formula; symmetry; system; theory; remark; electron affinity χ [eV]
ZnCdMgSe3; #186; (10-10) facet, film 10.8 angstroms in thickness; LDA; -; 4.38
NbO2; #2; (010) facet, film 8.6 angstroms in thickness; HSE06; doubtful; 4.44
Cd2HgSSe2; Cmc21; (100) surface, 12.8 Å film; PBEsol; -; 4.62
SrGeV2O8; #12; (100) facet, film 8.4 angstroms in thickness; r2SCAN; -; 5.48
MgRb2Cl2Br2; #139; (100) facet, film 5.0 angstroms in thickness; r2SCAN; -; 1.37
WCuO4; #14; (001) facet, film 5.3 angstroms in thickness; r2SCAN; not the ground state; 6.27
famatinite-type Ga3InN4; -; (100) facet, film 9.3 angstroms in thickness; HISS; -; 3.01
RbAuSe; Cmcm; (100) surface, 10.1 Å film; LDA; -; 2.69